Calculated properties

## BOC(CH3)(CHC(CH3)(O)) adsorbed on Mo(321)
rev-vdW-DF2 results
remark: some starts fell apart, so it may be short-lived
shortest bond from adsorbate B to surface Mo: 2.23 Å
shortest bond from adsorbate O to surface Mo: 2.09 Å
shortest bond from adsorbate C to surface Mo: 2.27 Å
B-O bond length within the adsorbate: 1.44 Å
longest O-C bond length within the adsorbate: 1.46 Å
longest C-C bond length within the adsorbate: 1.50 Å